Simulation summary

## SnGeSSe in #10
HSE06 results
remark: doubtful: it includes the strain energy of another functional's geometry
ΔH<sub>f</sub>: -0.22 eV atom⁻¹

## Hf5As4 in I4/m
BEEF-vdW results
ΔH<sub>f</sub>: -0.72 eV atom⁻¹

## W<sub>3</sub>Se<sub>2</sub>Te<sub>4</sub> in #187
r2SCAN+rVV10 results
ΔH<sub>f</sub>: -0.21 eV atom⁻¹

## C<sub>4</sub>H<sub>8</sub>N<sub>2</sub>O<sub>2</sub>Se in #2
r2SCAN+D4 results
ΔH<sub>f</sub>: -0.15 eV atom⁻¹

## MgCd<sub>3</sub>Te<sub>4</sub> in #221
rMS-RPBEl results
ΔH<sub>f</sub>: -0.40 eV atom⁻¹

## Sr<sub>2</sub>IrO<sub>4</sub> in #10
SCAN+rVV10 results
remark: doubtful: it includes the strain energy of another functional's geometry
ΔH<sub>f</sub>: -2.07 eV atom⁻¹

## NaNbTe2 in P-6m2
PBEsol results
ΔH<sub>f</sub>: -0.65 eV atom⁻¹

## Sr2TiPtO6 in P4/mcc
optB88-vdW results
remark: doubtful: it includes the strain energy of another functional's geometry
ΔH<sub>f</sub>: -2.69 eV atom⁻¹

## KPdAu3C6N6 in P312
vdW-DF3-opt2 results
remark: doubtful: it includes the strain energy of another functional's geometry
ΔH<sub>f</sub>: 0.34 eV atom⁻¹

## CsRb2ReO4 in I-4
PBEsol results
ΔH<sub>f</sub>: -1.65 eV atom⁻¹

## KSbSeTe in #160
PBEsol results
ΔH<sub>f</sub>: -0.60 eV atom⁻¹

## Te4As3PO2 in Cm
r2SCAN+D3(BJ) results
remark: doubtful: it includes the strain energy of another functional's geometry
ΔH<sub>f</sub>: -0.21 eV atom⁻¹

## Hg<sub>6</sub>TeSe<sub>5</sub> in #1
r2SCAN results
ΔH<sub>f</sub>: -0.24 eV atom⁻¹

## Co4NiCu in P3m1
PET-OMat-S (machine-learned potential) results
ΔH<sub>f</sub>: 0.05 eV atom⁻¹

## Cu<sub>4</sub>In<sub>3</sub>Bi in #15
PBEsol results
ΔH<sub>f</sub>: 0.05 eV atom⁻¹

## SnMo<sub>2</sub>S<sub>5</sub>Te in #156
SevenNet-0 (machine-learned potential) results
remark: doubtful: it includes the strain energy of another functional's geometry
ΔH<sub>f</sub>: -0.49 eV atom⁻¹